Computed values

* SrCaP4O8 (space group Cm): mBJ median energy of optical excitations 10.21 eV
* orthorhombic Sr3Pd3Ga2Sn (space group Imm2, no. 44): SevenNet-l3i5 (machine-learned potential) energy relative to the ordered Amm2 structure -1.923 meV per atom